{"formula": "a-InGaZnO (In:Ga:Zn = 3:1:2)", "case": "In atom (bonded to 6 O at 2.07 to 2.62 Å), defect-free, quenched sample 6", "xc": "HSE06 on r2SCAN geometries", "remark": "such values missed their lab check, which had only other elements; a learned potential made the glass", "indium-115 quadrupolar coupling C_Q [MHz]": -220}
{"formula": "amorphous InGaZnO4 (a-InGaZnO4)", "case": "O atom (neighbours Ga at 1.85 Å (which has 4 O), In at 2.12 Å (5 O), In at 2.15 Å (5 O); 3.6 Å from the defect) at an O vacancy (charge 0; the missing O was bonded to 3 In and 1 Ga; nearest metals Ga at 1.4 Å, In at 1.9 Å, In at 2.2 Å, In at 2.6 Å and Ga at 3.4 Å)", "xc": "LAK with a full core hole on r2SCAN geometries", "remark": "such values missed their lab check; a learned potential made the glass", "O K-edge absorption onset shift relative to the same atom without the defect [eV]": -0.10, "O K-edge XAS spectral centroid relative to that of the same atom in the absence of the defect [eV]": 0.32}
{"formula": "4H-SiC", "case": "complex of a native C interstitial and Ti on the Si site, 4H polytype, charge 0, Cs symmetry, local vibrational mode: the highest of 3, mainly a stretch of C-C", "xc": "RPBE at r2SCAN's lattice", "ν_harm [cm^-1]": 1512}
{"formula": "antipolar Pbca-ZrO2 with 3.12% of the host cations replaced by lutetium and 3.12% by tantalum", "case": "stress-free, one quasi-random Zr30LuTaO64 cell", "xc": "PBEsol", "remark": "not checked against measurements", "calculated band gap (counting any defect levels) [eV]": 3.62}
{"formula": "the gas-phase reaction TiCl3(StBu) → TiCl3 + StBu", "xc": "a collision-limit estimate on CCSD(T)//PBE0-D3(BJ)", "remark": "not checked against measurements", "log10 of the upper limit to the high-pressure-limit rate constant (s⁻¹) at 200 °C": -11.3, "log10 of the upper limit to the high-pressure-limit rate constant (s⁻¹) at 300 °C": -6.0, "log10 of the upper limit to the high-pressure-limit rate constant (s⁻¹) at 400 °C": -2.3}
{"formula": "substrate-free GeO2 film (tetragonal rutile, P42/mnm) with (110) orientation and 4 layers of cations", "case": "2×1 cell, with 4 H2O taken up on each face per 36 Å² cell", "xc": "r2SCAN+rVV10", "remark": "this method missed its lab check", "specific surface energy (mean of both faces, relative to the crystal and free H2O at 0 K) [J/m^2]": -0.72, "E_ads per H2O on the clean slab (negative if exothermic) [eV]": -1.196}
{"formula": "IrSi", "sg": "Pnma", "case": "nitrogen trapped by the iridium vacancy", "xc": "r²SCAN", "remark": "not checked against measurements", "log₁₀ cv for 50% N trapping at 100 °C (cv in vacancies per host atom)": -23.2, "log₁₀ cv for 50% N trapping at 400 °C (cv in vacancies per host atom)": -13.0, "log₁₀ cv for 50% N trapping at 800 °C (cv in vacancies per host atom)": -8.3}
{"formula": "hydrolytic breaking of the Si-Si bond by aqueous acid (H3O⁺) in silicon modeled as the cluster Si(SiH3)2(OH)-SiH3", "case": "3 further explicit waters, etchant at 1 mol/L, direct path with no adduct", "xc": "PBE0-D3(BJ)/SMD//B3LYP-D4", "remark": "this method missed its lab check; probably too high, as the hydronium must stay beside the bond", "Gibbs energy of activation at 25 °C taken as the largest increase from the reactants or any preceding minimum [kJ mol⁻¹]": 159.8, "log₁₀(k_TST/s⁻¹) per bond (25 °C, [etchant] = 1 M)": -15.2}
{"formula": "gaseous iodomethane (CH3I)", "case": "I atom (bonded to C), isolated molecule", "xc": "r2SCAN+rVV10", "r(I-C) [Å]": 2.14}
{"formula": "amorphous SiO2 with 4.1 OH/nm²", "case": "reaction O-H* + AlMe2(OiPr) → O-AlMe2* + iPrOH (AlMe2(OiPr) = isopropoxodimethylaluminium) at a full inhibitor layer of (dimethylamino)trimethylsilane (bound by SiMe3(NMe2) + H* → SiC3H9* + C2H7N; 2.8 per nm²), 1.45 nm² cell", "xc": "HSE06-D3(BJ)//r2SCAN+rVV10", "remark": "not checked against measurements; one patch of a glass that a learned potential made; the slab has a lower form", "TS energy relative to separated reactants [eV]": 0.20, "activation barrier relative to the adsorbed state [eV]": 0.90, "reaction energy with the products still adsorbed, referenced to the separated reactants [eV]": -0.50, "ΔE_rxn (separated reactants → separated products) [eV]": -0.38}
{"formula": "otherwise uncovered Si(001)-2×1 surface, one Ge atom buried just below the reacting site", "case": "reaction SiH3* → SiH2* + H* (decomposition of an adsorbed fragment; the group's H moves to a surface Si atom that is three or more bonds from its site, and its Si atom bonds to a surface Si atom that is bonded to its site) at the two atoms of one dimer (Si-SiH3 and Si-H), 2.36 nm² cell", "xc": "transition-state theory on HSE06-D3(BJ)//r2SCAN+rVV10", "remark": "r2SCAN+rVV10 missed its lab check on barriers; a bare dimer is flat rather than buckled in some state; a spin crossing wasn't calculated; a structure isn't fully relaxed; its electronic state is in doubt", "base-10 logarithm of the barrier-crossing rate constant in s⁻¹ at 400 °C": 4.6, "base-10 logarithm of the barrier-crossing rate constant in s⁻¹ at 600 °C": 6.4, "base-10 logarithm of the barrier-crossing rate constant in s⁻¹ at 800 °C": 7.5, "base-10 logarithm of the barrier-crossing rate constant in s⁻¹ at 1000 °C": 8.3}
{"formula": "gas-phase dissociation AlH2(iBu)⁺ → AlH(iBu) + H⁺", "xc": "ωB97M-V//ωB97X-D3(BJ)", "remark": "not checked against measurements", "energy of dissociation at 0 K [eV]": 8.47}
{"formula": "polar orthorhombic (Pca2_1) ZrO2, Y on 6.25% of cation sites, Si on 3.12% of cation sites, compensating O vacancies on 1.56% of O sites", "case": "stress-free, one quasi-random Zr29Y2SiO63 cell", "xc": "HSE06", "remark": "not checked against measurements", "mean optical dielectric constant": 4.55}
{"formula": "isolated B⁰–Ba⁰ atom pair", "case": "lowest electronic state found, relative to the separate atoms", "xc": "scalar-relativistic LDA", "remark": "not checked against measurements", "interaction energy at a separation of 1.6 Å [eV]": 3.532, "interaction energy at a separation of 1.8 Å [eV]": 0.445, "interaction energy at a separation of 2 Å [eV]": -0.990, "interaction energy at a separation of 2.2 Å [eV]": -1.852}
{"formula": "GaN", "sg": "P63mc", "case": "interstitial Li at the extrinsic stacking fault on (0001), charge +1", "xc": "r²SCAN", "Li Bader charge (most energetically favorable site at or next to the fault plane) [e]": 0.84, "nearest-neighbour distance for Li at its most stable site in or next to the fault [Å]": 1.908, "lithium Bader net charge away from the fault (bulk-like site) [e]": 0.85, "nearest-neighbor distance of Li far from the fault [Å]": 1.942}
{"formula": "transition state for the gas-phase abstraction reaction SnCl4 + SiH3 → SnCl3 + SiH3Cl", "case": "doublet path", "xc": "ωB97X-D3(BJ)", "imag. freq. (abs. value) [cm^-1]": 132, "length of the additional Sn-Si bond between the two reactants [Å]": 2.74, "order of the additional tin-silicon bond between the two reacting species from Mayer analysis": 0.52, "sum of Hirshfeld atomic charges Σq over the fragment from reactant 1 [e]": -0.13, "fragment spin population of reactant 1": 0.68}
{"formula": "hydrogenated amorphous silicon nitride (SiN:H) with 20% H (modelled as Si44N62H26)", "case": "one NH3 molecule", "xc": "PBE0-D3(BJ) on r2SCAN+rVV10 geometries", "remark": "not checked against measurements; the glass is a bond-switching model; for the intact gas, which may also react with the glass; in some cells a lower path may be missing, or counted from a lower form of the glass", "median diffusion activation energy ED (5 cells, maximum along the most favourable pathway through the glass, measured from the most stable site) [eV]": 2.58}
{"formula": "O_i near the a-Al2O3/a-InGaZn4O7 interface", "case": "0.3 Å into the amorphous Al2O3 from interface 2, bonded to 1 Al + 1 O at charge 0, bonded to 2 Al + 1 Ga at charge -2, Fermi level at the VBM of amorphous InGaZn4O7, against O2 molecules", "xc": "HISS", "remark": "one site in one model; not checked against measurements", "ΔHf (q = 0) [eV]": 0.59}
{"formula": "beta-Si3N4", "sg": "P63/m", "case": "vacancy of Si next to interstitial H, charge -3, Cs symmetry", "xc": "PBEsol at r2SCAN's lattice", "H–N bond length at the defect [Å]": 1.046, "H···N distance from the defect H atom to the nearest acceptor it points toward [Å]": 2.141}
{"formula": "bare Cu(111)", "case": "reaction pyrrole → NC4H4* + H* (by N-H scission), 0.88 nm² cell", "xc": "r2SCAN+rVV10", "remark": "not checked against measurements", "reaction energy before product desorption, relative to the separated reactants, with the surface annealed [eV]": -0.85}
{"formula": "a-InGaZnO (In:Ga:Zn = 2:2:1)", "case": "11 O atoms (those within 4 Å of the defect) at interstitial H (charge -1; as H on metal; nearest metals In at 1.9 Å, In at 2.0 Å, Zn at 2.5 Å, Ga at 2.7 Å and Zn at 3.1 Å)", "xc": "r²SCAN", "remark": "not checked against measurements; a learned potential made the glass; usually not the lowest form at this charge; includes a lasting rearrangement of the glass; without the cell's charged background, about 0.2 eV higher per unit of positive charge", "mean O 1s ΔBE (initial state, same atoms, defective minus defect-free) [eV]": 0.16}
{"formula": "the gas-phase addition MoO2F2 + CH3OH → MoO(CH3O)(OH)F2", "xc": "transition-state theory with Eckart tunneling on PW6B95-D3(BJ)//ωB97X-D3(BJ)", "remark": "not checked against measurements; may be far slower at low pressure", "log₁₀ of the second-order rate constant (cm³ molecule⁻¹ s⁻¹) in the infinite-pressure limit at 100 °C": -20.6, "log₁₀ of the second-order rate constant (cm³ molecule⁻¹ s⁻¹) in the infinite-pressure limit at 200 °C": -19.4, "log₁₀ of the second-order rate constant (cm³ molecule⁻¹ s⁻¹) in the infinite-pressure limit at 300 °C": -18.6, "log₁₀ of the second-order rate constant (cm³ molecule⁻¹ s⁻¹) in the infinite-pressure limit at 400 °C": -17.9}
{"formula": "bare Ru(0001)", "case": "reaction Ru(tmm)(CO)3 → Ru(tmm)(CO)2* + CO* (Ru(tmm)(CO)3 = tricarbonyl(trimethylenemethane)ruthenium) at a full inhibitor layer of benzenethiol (bound by PhSH → C6H5* + S* + ½ H2; 1.9 per nm²), less one molecule per cell,, 1.57 nm² cell", "xc": "optB88-vdW//r2SCAN+rVV10", "remark": "not checked against measurements", "reaction energy with the products still adsorbed, referenced to the separated reactants [eV]": -3.34}
{"formula": "a-InGaZnO (In:Ga:Zn = 1:3:2)", "case": "O atom (bonded to 1 In and 3 Zn; 3.24 Å from the defect) at interstitial H (charge -1; as a hydroxyl; nearest metals Ga at 2.4 Å, Zn at 2.6 Å, In at 3.0 Å, Ga at 3.1 Å and Zn at 3.3 Å)", "xc": "HSE06 on r2SCAN geometries", "remark": "such values missed their lab check; a learned potential made the glass; metals trap two of the electrons, and in HSE06 such forms are almost never as stable as charge +1; includes a lasting rearrangement of the glass", "NQCC C_Q for ¹⁷O [MHz]": -3.37}